Simulation summary

Task: estimate the r2SCAN meta-GGA result for a Zn atom (bonded to 5 O; 3.56 Å from the defect) at an O vacancy (charge 0; the missing O was bonded to 1 In, 2 Ga and 1 Zn; nearest metals Ga at 1.6 Å, In at 1.7 Å, Ga at 2.1 Å, Zn at 2.5 Å and Zn at 3.6 Å) in a-In–Ga–Zn–O with cation ratio In:Ga:Zn = 1:2:1 (remark: such values missed their lab check; a learned potential made the glass).
Answer: QCC C_Q for Zn-67 -27.9 MHz and electric field gradient asymmetry parameter 0.69